Computed values

PBE0-D3(BJ)//ωB97X-D3(BJ) gives the BClI + I⁺ + 2e⁻ channel in the electron ionization of gas-phase BClI2 (remark: not checked against measurements) a thermodynamic energy threshold E_thr at 0 K of 13.73 eV. r²SCAN gives an In atom (with a share of the trapped electrons; neighbours O at 2.14, 2.18, 2.23 and 2.35 Å; nearest metal Ga at 2.70 Å; 3.79 Å from the defect) at an O vacancy holding one H (charge -1; as H on metal; the missing O was bonded to 1 In and 2 Ga; nearest metals Ga at 1.8 Å, In at 2.0 Å, Ga at 2.7 Å, Ga at 3.0 Å and Ga at 3.5 Å) in amorphous In-Ga-O with In:Ga = 3:1 (remark: not checked against measurements; a learned potential made the glass; it may ionize in a larger cell; metals trap two of the electrons, and in HSE06 such forms are almost never as stable as charge +1; without the cell's charged background, about 0.2 eV higher per unit of positive charge; with the core hole its sign may differ) an In 1s binding energy shift in the initial-state approximation, relative to the In mean in the pristine film of 0.08 eV and an initial-state In 1s core-level binding energy shift relative to the same atom in the defect-free structure of 0.00 eV. G0W0 from r2SCAN + r2SCAN relaxation energies predicts that a rhenium-on-gallium substitution (ReGa) in indium gallium zinc oxide in No. 160 (remark: spin-orbit coupling matters here, and is left out; less sure for a partly filled d or f shell; an unsure finite-size correction; the host's gap may be too narrow; not converged with the cell's size; not checked against measurements) has a (4+/3+) CTL above the VBM of 0.74 eV. HSE predicts that H_i near the Al2O3/GaN(0001) interface (4.6 Å into the amorphous Al2O3 from interface 2, the N face, (000-1), of GaN against Al2O3, bonded to 1 O at charge +1, bonded to 1 Al at charge -1) (remark: one site in one model) has a net spin moment, q = -1 of 0.00 μ_B, a nearest-neighbour distance of the H atom (H–Al), q = -1 of 1.799 Å and an intrinsic atomic orbital (IAO) partial charge of H in charge state -1 of -0.29 e. r²SCAN gives an O atom (bonded to 5 In; to 4 In without the defect; 2.38 Å from the defect) at interstitial H (charge -1; as H on metal; nearest metals In at 1.8 Å, In at 2.0 Å, In at 2.2 Å, In at 3.0 Å and In at 3.4 Å) in glassy In2O3 (remark: such values missed their lab check; a learned potential made the glass; usually not the lowest form at this charge; includes a lasting rearrangement of the glass) a nuclear quadrupole coupling constant C_Q of ¹⁷O of -2.26 MHz and a η_Q of 0.39. r2SCAN+rVV10//rev-vdW-DF2 gives the reaction Ru(CH3C(CH)CHC(CH2)CH3)(EtCp)* → Ru(EtCp)* + CH3C(CH)CHC(CH2)CH3* on Ru(10-15) (remark: the same calculation in rev-vdW-DF2 missed its lab check; no saddle, as the path falls straight to the products) a peak energy of the proposed reaction pathway with respect to the adsorbed reactant of 1.10 eV. r2SCAN+rVV10//rev-vdW-DF2 gives Mo(CH2CHCHCH2)(CH2CHCHCH)* → Mo(CH2CHCHCH2)* + CH2CHCHCH* on Mo(110) (remark: the same calculation in rev-vdW-DF2 missed its lab check) an activation barrier relative to the adsorbed reactant of 0.86 eV. rev-vdW-DF2 gives O at a subsurface interstitial site of Si-terminated tetragonal MoSi2(112) (the most weakly bound atom of an adsorbed layer of 4.8 O atoms/nm² (4 per cell), with the others left on the surface, most stable site up to 2.15 Å deep) a magnitude of the largest host-atom displacement from all O in the simulation cell of 1.20 Å and an E_strain of the host lattice (whole cell, due to all O atoms) of 2.68 eV. r²SCAN gives nickel monoaluminide in No. 221 (under a constant hydrostatic pressure of 8 GPa, in shear on (110) along [001], other stresses relaxed, stress and strain counted from the hydrostatic state) (remark: past the first instability in r2SCAN) a separation of the nickel–aluminum neighbours most extended by the load when sheared to 21% strain of 2.764 Å, a separation of the nickel–aluminum neighbours most extended by the load when sheared to 24.5% strain of 2.826 Å, a separation of the nickel–aluminum neighbours most extended by the load when sheared to 28% strain of 2.888 Å and a separation of the nickel–aluminum neighbours most extended by the load when sheared to 31.5% strain of 2.950 Å. r2SCAN-D4//ωB97X-D3(BJ) predicts that the reaction Ir(OH)3(g) → Ir(OH)2(g) + OH(g) (remark: not checked against measurements; a ground state's spin is unsure) has a BDE at 0 K of 3.32 eV. r2SCAN on r2SCAN+rVV10 geometries predicts that a surface Si atom (bonded to 2 Si and Ge, and to N of the adsorbate; 0.6 Å below the adsorbate-free surface's top heavy atom) beside reacted SiMe2(NMe2)2 (split into C4H12NSi (on Ge and Si) and C2H6N (on Si)) on bare Si0.5Ge0.5(100), with buckled dimers (p(2×2)) (coverage 0.82 per nm²) (remark: one random arrangement of the alloy; other products may be lower) has a Bader atomic charge q(Si) in the electronic ground state of 0.44 e and a q_Bader(Si) with the core hole (hole charge included) of -0.44 e. binary-encounter-Bethe (BEB) theory on Hartree-Fock orbitals with an ωB97M-V threshold predicts that gaseous Ga(AsH3) (name: (arsine)gallium) (remark: not checked against measurements) has an electron-impact ionization rate constant (Maxwellian EEDF, T_e = 2 eV) of 2.8e-15 m³/s, an electron-impact ionization rate constant (Maxwellian EEDF, T_e = 3 eV) of 1e-14 m³/s, an electron-impact ionization rate constant (Maxwellian EEDF, T_e = 5 eV) of 3.4e-14 m³/s and an electron-impact ionization rate constant (Maxwellian EEDF, T_e = 10 eV) of 1.1e-13 m³/s. PBEsol on r2SCAN+rVV10 geometries gives a free-standing Hf0.5Zr0.5O2 slab (parent phase: polar orthorhombic Pca21, orientation: (001), cation layers: 6) (polar axis c, Hf and Zr in alternate planes, at +1.5% biaxial strain, with 1 × (OH⁻ added on the positive face and H⁺ added on the negative face) per 27 Å² cell) (remark: not checked against measurements) a γ_surf (mean of both faces, relative to the equally strained crystal and free H2O at 0 K) of 1.18 J/m^2, an energy relative to the bulk monoclinic (P21/c) phase without strain and free H2O at 0 K of 412.6 meV per cation and an energy of the bulk counterpart under the same strain above the strain-free bulk P21/c phase of 79.5 meV per cation. r2SCAN+rVV10 predicts that the reaction C2H5O* + H2O → EtOH + OH* at a full inhibitor layer of ethanol (bound by EtOH + OH* → C2H5O* + H2O; 4.1 per nm²) on amorphous TiO2 surface bearing 4.1 OH groups per nm² (1.46 nm² cell) (remark: one patch of a glass that a learned potential made) has a d_TS(H–O) of the bond formed in the reaction of 1.19 Å, a d_TS(O–Ti) of the bond formed in the reaction of 2.12 Å, an O–H separation at the saddle point for the bond that breaks of 1.23 Å, an O–Ti separation at the saddle point for the bond that breaks of 2.10 Å, a lower limit on the imaginary-mode wavenumber at the TS of 932 cm^-1 and a ZPE(TS) − ZPE(separated reactants) of 0.01 eV. rev-vdW-DF2//r2SCAN+rVV10 predicts that the reaction [C4H3S]* + Ru(tmm)(CO)3 → [C4H3S]Ru(tmm)(CO)2* + CO (Ru(tmm)(CO)3 = tricarbonyl(trimethylenemethane)ruthenium) at a full inhibitor layer of thiophene (bound by thiophene → C4H3S* + ½ H2; 3.9 per nm²), less one molecule per cell, on clean TiN(100) (1.78 nm² cell) (remark: not checked against measurements; an unconfirmed saddle) has a ΔE_TS (vs. separated reactants) of 1.05 eV and an activation barrier from the adsorbed state of 2.01 eV. HISS + transition-state theory with a kT/h prefactor predicts that an O vacancy near the interface of amorphous SiO2 on amorphous InGaZnO4 (0.3 Å into the amorphous SiO2 from interface 1, total charge +2, reaction: H in the O vacancy + H on a nearby anion → the vacancy + H2) (remark: one path at one site in one model; the H2 is bound to the site; not checked against measurements) has a log₁₀ of the forward reaction rate (s⁻¹) including zero-point energy at 125 °C of -11.3 and a log₁₀ of the forward reaction rate (s⁻¹) including zero-point energy at 400 °C of -1.2. PW6B95-D3(BJ)//ωB97X-D3(BJ) predicts that the gas-phase reaction Si(CH3)3(N(CH3)2) + SiH(NH2)3 → SiH(CH3)3 + Si(NH2)3(N(CH3)2) (second reactant: a molecular model of a hydride on nitride; surface modeled: silicon nitride) (remark: not checked against measurements) has an enthalpy of reaction at 298 K of -15.0 kJ mol⁻¹. ωB97M-V//ωB97X-D3(BJ) gives the gas-phase dissociation SiMe2Ph⁻ → SiMePh + CH3⁻ (remark: not checked against measurements) a dissociation energy D_0 of 3.70 eV. RPBE-D3//r2SCAN+rVV10 gives NH3 adsorbed on the clean GaN(10-10) surface (coverage 1.01 per nm², intact) (remark: not checked against measurements) an E_ads (negative for stable adsorption) of -1.39 eV. HSE06 + Boltzmann transport with a constant mean free path predicts that lithium monoboride in No. 194 (r2SCAN structure) (remark: the same calculation in r2SCAN missed its lab check; the lattice has imaginary phonons at 295 K in one or more functionals; the mean Hall coefficient's sign depends on the scattering that is assumed; so anisotropic that a polycrystal's value can lie far from the mean) has an ordinary R_H (B ∥ a, B → 0, 295 K) of -6.65 ×10⁻¹⁰ m³/C, a low-field ordinary Hall coeff. (295 K, B ∥ c, n-type negative) of -1.41 ×10⁻¹⁰ m³/C and a low-field ordinary Hall constant at 295 K, averaged over field directions (positive if hole-like) of -4.90 ×10⁻¹⁰ m³/C. r²SCAN predicts that the hydrogen-vacancy pair (H_i–V_O) in α-alumina (charge -1, C1 symmetry, local vibrational mode: the 3rd highest of 3) has a mode kinetic energy fraction on the defect H of 0.75, a fraction of the mode's kinetic energy on a nearby O atom of 0.07 and an angle between the c axis and the displacement of the defect H atom of 64 °. ωB97M-V//ωB97X-D3(BJ) predicts that the gas-phase dissociation SnCl2Br2⁺ → SnCl2Br⁺ + Br (remark: not checked against measurements) has a dissociation energy D_0 of 0.94 eV. scalar-relativistic r2SCAN predicts that an isolated pair of neutral Mg and Cs atoms (lowest electronic state found, spin-unrestricted) has a number of spin-up minus spin-down electrons with the atoms 1.3 Å apart of 1, a number of spin-up minus spin-down electrons with the atoms 1.4 Å apart of 1, a number of spin-up minus spin-down electrons with the atoms 1.5 Å apart of 1, a number of spin-up minus spin-down electrons with the atoms 1.6 Å apart of 1, a number of spin-up minus spin-down electrons with the atoms 1.8 Å apart of 1 and a number of spin-up minus spin-down electrons with the atoms 2 Å apart of 1. r²SCAN gives cation-deficient wurtzite Al0.75Sc0.25N with 6.25% of cation sites vacant to compensate Hf on 18.8% of cation sites (stress-free, one quasi-random Al24Sc12Hf9N48 cell, single domain) (remark: not checked against measurements) an e33 of 3.99 C/m2, an e31 of -0.71 C/m2, an e15 of -0.03 C/m2 and an effective piezoelectric stress coefficient e31,f of a clamped film of -3.91 C/m2.